Computed values

Rb2KCrF6 (space group Fm-3m), (110) surface, 9.5 Å film / MACE-MPA-0 (machine-learned potential) / surface energy γ: 0.4 J m⁻²
WMoO4 (space group Cm, #8) / DFT (PBE) (remark: doubtful) / electron effective mass m*: 0.63 m_0
Co2NiSi6 (space group P-3m1), (11-20) surface, 7.5 Å film / DFT (PBEsol) / near-Fermi-level density of states (DOS, window half-width ≈ 0.2 eV): 0.536 states/eV per atom
Ge3Si3N8 (space group P-6), O substituting for N (next to 3 Ge), 1 in 16 / DFT (PBE) / energy of substitution: -0.3 eV
stishovite (SiO2), P dopant on an O site, site fraction 1/16 / SevenNet-0 (machine-learned potential) / energy of substitution: 9.6 eV
2H-SiC (space group P63mc), (10-10) surface, 13.3 Å film, hydrogen-capped / MS2 / E_vac − E_VBM: 5.2 eV
WMoTeSe3, 2D sheet / vdW-DF-cx (remark: doubtful: it includes the strain energy of another functional's geometry) / ΔE_f: -0.4 eV per atom
Ag4Al3InTe8 (space group C2) / DFT (r2SCAN) / electron effective mass m*: 0.13 m_0
wurtzite AlP (space group P63mc), neutral F interstitial, 36-atom cell / r2SCAN+D3(BJ) / computed widest DOS gap near the Fermi level E_F: 2.292 eV / computed energy gap between occupied and unoccupied states: 0.000 eV; vs lab value: undoped AlP (zincblende, F-43m): band gap = 2.45 eV (298 K, indirect)
(001)-oriented Fe2CoPd surface (space group Cmcm, #63), 6.1 Å thick film / optB88-vdW / near-Fermi-level density of states (DOS, window half-width ≈ 0.2 eV): 1.056 states/eV per atom / degree of spin polarisation around E_F: -61.99 % / max. atomic spin moment m_s: 3.027 Bohr magnetons
Fe (space group Fm-3m), (110) surface, 12.0 Å film / DFT (PBE) (remark: doubtful) / E_vac − E_F: 4.4 eV; vs lab value: Fe (phase not stated): work function = 4.5 eV (single crystal, (110) face, stepped surface)
Ge3Si13 (space group R3m), C substituting for Ge (site 3 of 3), 1 in 6 / GFN1-xTB (tight binding) / computed energy gap between occupied and unoccupied states: 0.000 eV